DFT results

Na<sub>3</sub>ScF<sub>6</sub> [Fm-3m, no. 225], lattice parameters set to Na<sub>3</sub>AlF<sub>6</sub> values / GGA-PBEsol (remark: doubtful: a control may not isolate what it is meant to, or may not be quite as described) / conduction-band effective mass 0.58 m₀
Sn2S3Se [Pm], +3% biaxial strain in the (100) plane, other dimensions held / PBE+D3(BJ) / average distance from each atom to its closest neighbor 2.636 Å / distance from selenium to the closest atom in its first coordination shell 2.725 Å / first-shell Se bond distance (max.) 2.728 Å